## NH2/Ag(111), clean surface, non-dissociative adsorption, θ = 0.87 nm⁻²
r2SCAN+rVV10 results
shortest bond from adsorbate N to surface Ag: 2.21 Å
largest change in N-H bond length on adsorption: -0.011 Å

## elementary step Al(CH3)2Cl* → Al(CH3)2* + Cl* on IrAl(110) (Al/Ir termination, F precoverage 9.8 nm⁻²), A = 1.02 nm²
r2SCAN+rVV10//rev-vdW-DF2 results
remark: the same calculation in rev-vdW-DF2 missed its lab check on clean surfaces' barriers; the layer has a lower arrangement that the search missed; the saddle has no imaginary mode on a rigid slab; the surface itself rearranges; the layer rearranges into a higher form than its reference, and a lower one may exist; the search may have missed a lower arrangement of the layer; may include a further rebuilding of the surface; it binds differently on the clean surface; the clean surface's value is doubtful
energy of the transition state less that on the clean surface, both relative to the gas: -1.28 eV